Calculated properties

polar orthorhombic (Pca21) HfO2 with Ba on 6.25% of the cation sites and compensating vacancies on 3.12% of the O sites ((111) film at +2% biaxial strain, one quasi-random Hf30Ba2O62 cell, single domain, axis 1 the long one and 3 along the polarization as counted from fluorite) was studied in DFT (LDA) (remark: not checked against measurements), where its piezoelectric coefficient e31 equals -0.95 C/m2, its piezoelectric coefficient e32 equals -1.73 C/m2, its piezoelectric coefficient e15 equals -0.06 C/m2 and its piezoelectric coefficient e24 equals 0.51 C/m2. Within DFT-HSE06, polar orthorhombic (Pca21) Hf0.5Zr0.5O2 with Ho on 18.8% of the cation sites and compensating vacancies on 4.69% of the O sites (stress-free, one quasi-random Hf13Zr13Ho6O61 cell, single domain, axis 1 the long one and 3 along the polarization as counted from fluorite) (remark: not checked against measurements; the polar phase is strongly distorted; a more distorted form of the stress-free polar phase is lower) is found to have a piezoelectric coefficient e31 of 0.03 C/m2, a piezoelectric coefficient e32 of -0.39 C/m2, a piezoelectric coefficient e15 of 0.04 C/m2 and a piezoelectric coefficient e24 of 0.47 C/m2.